DFT results

ZnGaAsS (space group R3m) / r2SCAN / optical dielectric constant calculated with r2SCAN: 7.96
double perovskite La₂NiOsO₆ / r2SCAN / modulus of rigidity (G): 57 GPa / modulus of elasticity: 154 GPa
lithium erbium telluride LiErTe₂ (space group P4̄2₁m, no. 113) / r2SCAN+rVV10 / volume: 29.1 Å^3/atom
Ti4GeSi3 (space group P21/m), interstitial H / r2SCAN / single-atom hydrogen binding energy in the host: -0.20 eV / ΔV_rel(H_i): 1.0 Å³ / change in total magnetic moment of the cell on adding one H atom: 0.00 μB
FeAl8Si7O28 (space group P1), (10-1) surface / r2SCAN / γ_surf: 1.10 J/m2
silver zinc indium sulfide AgZn₂InS₄ (space group I4̄, no. 82) / r2SCAN / magnetic moment: 0.00 Bohr magnetons per atom
ruthenium tungsten silicide Ru₂WSi (space group P4/mmm, no. 123), (101) facet / r2SCAN (remark: perhaps lowered by a distortion) / γ_surf: 2.71 J/m2
LaYO₂(O₂) (space group Cm, no. 8) / r2SCAN / Raman shift of the strongest line above 50 cm⁻¹: 853 cm^-1 / differential Raman cross-section per unit volume of the most intense peak above 50 cm⁻¹: 585.2 10⁻⁹ per cm and steradian / total Raman efficiency S_tot for shifts above 50 cm⁻¹ without LO lines: 1029.8 10⁻⁹ per cm and steradian / area of the dominant Raman line normalised to that of the whole spectrum: 57 % / highest Γ-point phonon frequency without LO–TO splitting: 853 cm^-1